We ran GGA-PBE on CuAl2-type NiZr2 (101) (d_slab = 8.2 Å) and found that its mean distance to the nearest neighbour is 2.621 Å, its distance between the film's outermost nuclei is 6.637 Å and its shortest distance between two atoms is 2.546 Å.